First-principles data

[r2SCAN] alpha-quartz SiO2 (P3221), C on O's site next to Hf on Si's site, charge +1, C1 symmetry, local vibrational mode: the only one, mainly a stretch of O-C: mode kinetic energy fraction on the defect C = 0.58, normalized kinetic energy distribution (KED) weight in the mode for a neighboring O atom 1.37 Å away from the defect's C = 0.30, mode KE fraction on one Si (1.80 Å from defect C) = 0.03, polar angle θ of the displacement relative to c (defect C) = 44 °